Simulation summary

1. BaZnBi2 (I4/mmm): DFT-r2SCAN density of states within about 0.2 eV of the Fermi level 0.132 states/eV per atom
2. PdCuAsO (P4/nmm), +1.5% biaxial strain in the (001) plane: rSCAN density of states within about 0.2 eV of the Fermi level 0.522 states/eV per atom
3. Mn4CuAgGa2 (No. 6): vdW-DF2 density of states within about 0.2 eV of the Fermi level 0.612 states/eV per atom
4. Y2TaCo2 (No. 71), -1.5% biaxial strain in the (001) plane: SOGGA density of states within about 0.2 eV of the Fermi level 0.920 states/eV per atom, energy relative to the unstrained cell 6.414 meV/atom, mean in-plane stress, positive in tension -3.658 GPa